Computed values

Within transition-state theory on PBE0-D3(BJ)//ωB97M-V, the gas-phase reaction Se(OtBu)2 + NH3 → Se(NH2)(OtBu) + tBuOH (remark: not checked against measurements; the barrier from the reactants' complex may be much higher) is found to have a log10(k′/s⁻¹), with k′ the pseudo-first-order rate constant at 100 Pa co-reactant and 200 °C of -13.4, a log10(k′/s⁻¹), with k′ the pseudo-first-order rate constant at 100 Pa co-reactant and 300 °C of -10.7 and a log10(k′/s⁻¹), with k′ the pseudo-first-order rate constant at 100 Pa co-reactant and 400 °C of -8.7.
Within r2SCAN, W (tungsten) in Im-3m, cubic (in shear on (001) along [100], other stresses relaxed) (remark: this method missed its lab check) is found to have an ideal shear strength τ_max (first peak of true stress vs. strain) of 30.3 GPa and a normalized ideal shear strength τ_max/G of 0.192.